Simulation summary

Al2O3(0001) (α phase, clean surface), surface Al atom (bonded to 3 O, and to C of the adsorbate; 0.6 Å above the adsorbate-free surface's top heavy atom) beside reacted AlHMe2 (split into CH3Al (on O), H (on Al) and CH3 (on Al)), coverage 0.73 × 10¹⁴ cm⁻²
functional: HSE06 ΔSCF on r2SCAN+rVV10 geometries
remark: its lab check passed, but had no case like this; its calibration, in a metal, may not carry over; other products may be lower
Al 2p3/2 binding energy (referenced to the vacuum level of the adsorbate-free surface, calibrated to one measured line): 77.48 eV